{"compound": "Si dangling bond (backed by three O) with added H near the interface of SiO2 on Si(110)", "system": "d_int = 4.3 Å (in a-SiO₂, from interface #2)", "method": "r²SCAN", "remark": "one site in one model; this method missed its lab check", "Si–H interatomic distance, q = 0 [Å]": 1.462, "Si-H stretch harmonic vibrational frequency in the 0 charge state [cm^-1]": 2335, "anharmonic Si-H stretch LVM frequency, charge state 0 [cm^-1]": 2272, "harmonic Si-D bond-stretching wavenumber, charge state q = 0 [cm^-1]": 1680, "anharmonic ν(Si-D), q = 0 [cm^-1]": 1647}